{"formula": "interstitial H in amorphous InGaZnO4", "case": "mean over 3 sites with 1 Ga around the site", "xc": "HSE06", "remark": "a learned potential made the glass; probably too shallow; leaves out levels buried in the valence band", "filled Kohn-Sham level of H relative to the conduction band minimum (charge -1) [eV]": -2.11}